DFT results

Measurements on Ge (Fd-3m) find a zone-centre TO phonon of 301 cm⁻¹ (300 K) and a zone-centre LO phonon of 37 meV, or 298 cm⁻¹ (300 K).
Q: What does OFR2 give for diamond-cubic Ge [Fd-3m]?
A: The ωTO(Γ) is 295 cm⁻¹ and the long-wavelength LO phonon frequency ωLO is 295 cm⁻¹.

Q: What does RPBE give for delafossite CuInO2 [R-3m] (remark: the highest polar mode's)?
A: The ωTO(Γ) is 554 cm⁻¹.

When CsI (Pm-3m) is measured, the zone-centre TO phonon is 64.2 cm⁻¹ (CsCl type, infrared absorption).
Q: What does PBE+D3 give for CsCl-type CsI [Pm-3m]?
A: The ωTO(Γ) is 57.9 cm⁻¹.

In experiments on TlI (Pm-3m), the zone-centre TO phonon is 52 cm⁻¹ (CsCl type).
Task: estimate the SCAN result for CsCl-type TlI [Pm-3m].
Answer: ωTO(Γ) 21.7 cm⁻¹

Task: estimate the BLYP result for zircon-type ScPO4 [I41/amd] (remark: the highest polar mode's).
Answer: ωTO(Γ) 999 cm⁻¹

Q: What does r2SCAN+D3 give for chalcopyrite ZnSnP2 [I-42d] (remark: the highest polar mode's)?
A: The ωTO(Γ) is 363 cm⁻¹.

Task: estimate the PBE+U result for calcite-type FeBO3 [R-3c] (remark: the highest polar mode's).
Answer: ωTO(Γ) 1167 cm⁻¹

When AlN (P63mc) is measured, the zone-centre TO phonon is 673 cm⁻¹ (wurtzite, E1).
Task: estimate the BLYP result for 2H-AlN (remark: the highest polar mode's).
Answer: ωTO(Γ) 635 cm⁻¹

Experimentally, CuBr (F-43m) has a zone-centre TO phonon of 135 cm⁻¹ (zincblende, 40 K).
Q: What does PBEsol give for γ-CuBr [F-43m]?
A: The ωTO(Γ) is 144 cm⁻¹.

Measurements on YbTe (Fm-3m) find a zone-centre TO phonon of 98 cm⁻¹ (IR).
Task: estimate the optB86b-vdW result for B1 YbTe.
Answer: ωTO(Γ) 121 cm⁻¹

Experimentally, LiBr (Fm-3m) has a zone-centre TO phonon of 170.9 cm⁻¹ (300 K).
Q: What does r2SCANh give for rock-salt LiBr [Fm-3m]?
A: The ωTO(Γ) is 156 cm⁻¹.

In the lab, KBr (Fm-3m) shows a zone-centre TO phonon of 113 cm⁻¹ (infrared reflectivity oscillator fit).
Task: estimate the AM05 result for rock-salt KBr [Fm-3m].
Answer: ωTO(Γ) 97.9 cm⁻¹